DFT results

gas-phase oxidative addition Ru(cymene) + PH3 → RuH(cymene)(PH2), cymene: p-cymene; ωB97X-V; Hirshfeld atomic charge on ruthenium in reactant 1: 0.19 e